Computed values

When a neutral Rh_Mn center in ZrMnRh2 [P4/mmm] (32-site supercell, all Δμ = 0 relative to the elemental phases) is calculated with DFT-PBEsol (remark: not the ground state), the ΔE_f is -0.3 eV.
We ran SevenNet-l3i5 (machine-learned potential) on a neutral Zn vacancy (site 4 of 8) in Zn2SeTe [P3m1] (48-atom cell, from the pure elements) and found that its ΔE_f is 2.8 eV.
When a neutral Te_Pd center in kotulskite (PdTe) [P63/mmc] (32-atom supercell, Te-rich conditions) is calculated with OFR2 (remark: doubtful: it includes the strain energy of another functional's geometry), the ΔE_f is 1.1 eV.
We ran DFT-PBEsol on a neutral Sc interstitial in ScAg8 [I4/mmm] (27-atom cell, Ag-rich) and found that its ΔE_f is 5.1 eV.
We ran r2SCAN+rVV10 on a neutral Pb-on-Se antisite (next to 3 Ba, 2 Pb and 1 Sr) in Ba2SrPbSe4 [P2/m] (32-atom cell, from the pure elements) and found that its ΔE_f is 4.3 eV.
We ran DFT-PBEsol on a neutral H interstitial in Ga3Al5P8 [Amm2] (32-atom cell, from the pure elements) and found that its ΔE_f is 1.7 eV.
We ran DFT-PBEsol on a neutral Ca_La center in Ca2LaFeO6 [R-3] (40-site supercell, all Δμ = 0 relative to the elemental phases) (remark: not the ground state) and found that its ΔE_f is 2.7 eV.
When a neutral I interstitial in BaFeO6I [P312] (27-atom cell, from the pure elements) is calculated with rMS-RPBEl (remark: not the ground state; doubtful: it includes the strain energy of another functional's geometry), the ΔE_f is 2.1 eV.
When a neutral V_Ga center in MgZnGa [C2/m] (24-site supercell, all Δμ = 0 relative to the elemental phases) is calculated with DFT-r2SCAN (remark: doubtful: a label or description may not fit the structure that was computed), the ΔE_f is 0.5 eV.
We ran DFT-HSE06 on a neutral V_Ti center (next to 9 Al and 3 Ti) in Ti4NbAl5 [Cm] (30-site supercell, all Δμ = 0 relative to the elemental phases) (remark: doubtful: it includes the strain energy of another functional's geometry) and found that its ΔE_f is 2.1 eV.
We ran MACE-MPA-0 (machine-learned potential) on a neutral V_O center in LiAlO2 [I41/amd] (40-site supercell, all Δμ = 0 relative to the elemental phases) and found that its ΔE_f is 7.9 eV.
We ran r2SCAN+rVV10 on a neutral V_S center (site 1 of 4) in KCr5S8 [C2/m] (28-site supercell, all Δμ = 0 relative to the elemental phases) (remark: not the ground state; doubtful: it includes the strain energy of another functional's geometry) and found that its ΔE_f is 3.5 eV.
We ran DFT-r2SCAN on a neutral V_As center (site 2 of 3) in GaAl5As3Sb3 [Pm] (24-site supercell, all Δμ = 0 relative to the elemental phases) and found that its ΔE_f is 4.2 eV.
When a neutral Mg interstitial in MgLa5Sc2 [I4mm] (32-atom cell, from the pure elements) is calculated with DFT-HSE06 (remark: doubtful: it includes the strain energy of another functional's geometry), the ΔE_f is 1.7 eV.
When a neutral V_Si center (next to 1 Co, 3 Ni, 3 Pt and 3 Si) in CoPtNiSi3 [R3m] (24-site supercell, all Δμ = 0 relative to the elemental phases) is calculated with MACE-MPA-0 (machine-learned potential), the ΔE_f is 2.0 eV.
When a neutral V_Hf center in HfMoCr4 [F-43m] (24-site supercell, all Δμ = 0 relative to the elemental phases) is calculated with AM05 (remark: doubtful: it includes the strain energy of another functional's geometry), the ΔE_f is 4.6 eV.
We ran rev-vdW-DF2 on a neutral Ta_Te center in ZrTaSe2Te2 [P-3m1] (24-site supercell, all Δμ = 0 relative to the elemental phases) (remark: doubtful: it includes the strain energy of another functional's geometry) and found that its ΔE_f is 2.8 eV.
We ran r2SCAN+D4 on a neutral V_P center in BSiPN4 [R3] (49-site supercell, all Δμ = 0 relative to the elemental phases) and found that its ΔE_f is 8.7 eV.
We ran DFT-PBEsol on a neutral C_i center in Ca4HfNb3N8 [R-3m] (32-site supercell, all Δμ = 0 relative to the elemental phases) and found that its ΔE_f is 4.2 eV.
We ran SevenNet-0+D3(BJ) (machine-learned potential) on a neutral V_As center (site 1 of 3) in Al6PAs3Sb2 [P3m1] (48-site supercell, all Δμ = 0 relative to the elemental phases) and found that its ΔE_f is 2.6 eV.
We ran MS2 on a neutral Se-on-Te antisite (site 2 of 3) in Ga4Se3Te3 [Cm] (30-atom cell, from the pure elements) (remark: doubtful: it includes the strain energy of another functional's geometry) and found that its ΔE_f is -0.4 eV.
We ran SCAN+rVV10 on a neutral V_O center (1-fold site) in RbKI2O6 [Pm] (30-site supercell, all Δμ = 0 relative to the elemental phases) (remark: doubtful: it includes the strain energy of another functional's geometry) and found that its ΔE_f is 1.9 eV.
We ran BLYP on a neutral Al vacancy (next to 6 Al, 3 Mo, 1 Ta and 2 Ti) in TiTaMo2Al8 [Imm2] (36-atom cell, from the pure elements) (remark: doubtful: it includes the strain energy of another functional's geometry) and found that its ΔE_f is 1.0 eV.
We ran r2SCAN+D3(BJ) on a neutral O_i center in Cu6BiO8 [Fm-3m] (30-site supercell, all Δμ = 0 relative to the elemental phases) and found that its ΔE_f is 0.5 eV.